First-principles data

Task: estimate the LDA result for Pb2HfSnO6 in P4/mmm.
Answer: theoretical bandgap 2.33 eV

Task: estimate the PBE+D3(BJ) result for TiPt3SSe7 in P3m1 ((11-20) in-plane biaxial strain of +1.2%).
Answer: electronic density of states near the Fermi level (within about 0.4 eV) 0.293 states/eV per atom, spin polarization near EF 8.61 %, maximum local spin moment 0.097 Bohr magnetons, strain energy Es 1.973 meV atom⁻¹ and average in-plane normal stress (+ tensile, − compressive) 1.287 GPa

Task: estimate the GFN1-xTB (tight binding) result for HfZr3Se8 in P-4m2 (at 0.5 GPa).
Answer: cell volume per atom 24.0 Å^3/atom

Task: estimate the WC result for L12 CuAu3 (fixed LiAu3 cell) (remark: doubtful).
Answer: electronic density of states near the Fermi level (within about 0.2 eV) 0.252 states/eV per atom and average band velocity magnitude at EF 9.322 10⁵ m/s

Task: estimate the PET-OMat-S (machine-learned potential) result for ordered Nb0.5Ta0.5Mo in Fm-3m.
Answer: Voigt–Reuss–Hill shear modulus 57.27 GPa, modulus of elasticity (Hill average) 157.9 GPa, elastic constant C11 342.5 GPa, elastic constant C12 154.3 GPa, elastic constant C44 40.58 GPa and polycrystalline Poisson's ratio ν (Hill average) 0.379

Q: What does r2SCAN+SOC give for Sr3AsBi in Pm-3m?
A: The cell volume per atom is 40.2 Å^3/atom.

Q: What does AM05 give for Ag3Pt in Pm-3m?
A: The cell volume per atom is 16.2 Å^3/atom.

Task: estimate the HSE06@PBE result for TaAsO5 in Pnma ([100]–[001] shear strain: +1.2%).
Answer: theoretical bandgap 4.91 eV